## fluorinated anatase TiO2(001), with 4.7 terminal F per nm², etch step HF(g) → F (on 1 Ti) + H (on 1 O) (HF splitting its H-F bond, starting over Ti and O), 1.28 nm² cell
rev-vdW-DF2//r2SCAN+rVV10 results
remark: not checked against measurements; other bonds change too
E(lowest product found) − E(separated reactants) for the same dissociation (product bonding may differ from the equation): -0.82 eV

## Ti-doped polar orthorhombic ZrO2 (Pca2₁) with Ti on 6.25% of cation sites, (001) film at +2% biaxial strain, one quasi-random Zr30Ti2O64 cell, uniform polarization reversal with the polar and spacer layers swapping roles
r2SCAN results
remark: not checked against measurements; probably an upper bound
ΔE_sw (switching barrier): 2.1 meV per formula unit

## Cl substituting for one Ti atom 4.5 Å beneath the Si-terminated (021) surface of C49-TiSi2, axes a < c < b, Cl relaxes off the site
rev-vdW-DF2 results
remark: the real surface would probably be partly covered by its own adatoms; a host atom moved far off its site
vertical position of Cl above the clean surface's outermost atoms: -3.33 Å
off-centre displacement of the chlorine atom: 1.17 Å
shortest Cl–Si distance: 2.41 Å
Bader effective charge of Cl: -0.78 e
greatest distance moved by a host atom: 1.31 Å

## gaseous YCl2(OEt), name: dichloro(ethoxo)yttrium
CCSD(T)//ωB97X-D3(BJ) results
remark: not checked against measurements
vertical ionization potential: 10.58 eV
adiabatic ionization energy: 9.75 eV
EA_vert: 0.93 eV
adiabatic electron affinity EA_ad: 1.13 eV
VDE of the anion: 1.33 eV

## 6-atom Au nucleus on a Mo(110) substrate, lowest form found, unreacted with the surface
RPBE results
remark: the same calculation in r2SCAN+rVV10 missed its lab check; a larger cell may hold a lower, longer shape
fragmentation energy, N → 4 + 2 atoms, both fragments adsorbed: -0.10 eV

## gaseous GaClI2, name: chlorodiiodogallium
binary-encounter-Bethe (BEB) theory on Hartree-Fock orbitals with an ωB97M-V threshold results
remark: not checked against measurements
maximum total ionisation cross section by electron impact: 15.4 Å²
electron impact energy at maximum σ_ion: 60 eV

## Σ3 ATGB with boundary planes (55-1) and (117) and tilt axis [1-10] in cubic rock-salt MgO
PBEsol results
remark: not checked against measurements
interfacial energy of the grain boundary: 2.148 J/m²

## gas-phase reaction [B(OH)3]2 → 2 B(OH)3
a collision-limit estimate on r2SCAN-D4//PBE0-D3(BJ) results
remark: not checked against measurements; the dimer is a loose pair
log10 of an upper bound on the high-pressure rate constant in s⁻¹ at 200 °C: 12.7

## amorphous Si2N2O substrate exposing 1.7 NH2, 3.4 OH and 3.4 NH sites per square nanometer, Mo(CO)6 adsorbed, 1.18 nm² cell, gas at 10 Pa
transition-state theory on ωB97M-V//r2SCAN+rVV10 results
remark: not checked against measurements; one patch of a glass that a learned potential made; the slab has a lower form
log10 of the equilibrium fractional coverage by the intact molecule at 250 °C, ignoring reactions: -7.3

## ZrSi2 (Cmcm), Pt substituting for Zr in an off-center position
PBEsol + defect scattering theory results
remark: not checked against measurements
Δρ_0,avg/c in the dilute limit: 72.1 μΩ cm per at.%

## dimerized Ge(100)-(2×1) with one terminal Ge-H bond per dimer atom, etch step (*Ge)GeF3 + HF(g) + HF(g) → *GeH + GeF4(g) + HF(g) (HF breaking the last Ge-Ge back bond, with a second HF as the proton's relay; once the site has reacted with 2 HF), 1.28 nm² cell
HSE06-D3(BJ)//r2SCAN+rVV10 with a ωB97M-V cluster correction results
remark: not checked against measurements; may include the relief of strain in an etched pit; other bonds change too
ΔE (separated reactants → separated products): 1.58 eV

## low-density a-InGaZnO4 (ρ = 5.24 g/cm³), O atom (bonded to 3 Ga; to 2 Ga without the defect; 3.89 Å from the defect) at an O vacancy holding one H (charge -1; as H on metal; the missing O was bonded to 1 In, 1 Ga and 1 Zn; nearest metals Ga at 1.8 Å, Zn at 2.1 Å, In at 2.3 Å, Zn at 2.9 Å and Zn at 3.2 Å)
r2SCAN results
remark: not checked against measurements; a learned potential made the glass; it may ionize in a larger cell; metals trap two of the electrons, and in HSE06 such forms are almost never as stable as charge +1; without the cell's charged background, about 0.2 eV higher per unit of positive charge; with the core hole its sign may differ
initial-state chemical shift of the O 1s binding energy from its mean in the defect-free film: -0.54 eV
initial-state O 1s core-level binding energy shift relative to the same atom in the defect-free structure: 0.18 eV

## gaseous Mn(CO)4
PBE0-D3(BJ) results
remark: a ground state's spin is unsure
energy of the quartet relative to the doublet: 27.7 kJ/mol

## Cu (Fm-3m), Ag-Cl pair (Ag on Cu's site and Cl on Cu's site), 108-site supercell
RPBE on rescaled r2SCAN geometries results
remark: the same calculation in r2SCAN missed its lab check on indium's pairs in Cu and Ag
binding energy E_b in the most energetically favorable arrangement identified (positive values indicate attraction): 0.093 eV

## hydroxylated monoclinic ZrO2(-111), with 2.3 terminal OH, 2.3 bridging OH and 2.3 H2O per nm², reaction O-H* + HfCl4 → O-HfCl3* + HCl (first ligand exchange), 1.33 nm² cell
r2SCAN+rVV10 results
remark: other bonds change too
ΔE_ZPE for the forward barrier from the adsorbed state: -0.12 eV

## the reaction CH3N(C)CH2C* → CH3N(C)CHC* + H* on Ni(111)
harmonic transition-state theory on rev-vdW-DF2 results
remark: this method missed its lab check on barriers
log10 k_f(200 °C) in s⁻¹: 4.1
log10 k_f(300 °C) in s⁻¹: 5.6
log10 k_f(400 °C) in s⁻¹: 6.7
log10 of the reverse rate constant in s⁻¹ at 300 °C, per site at unit coverages: 4.3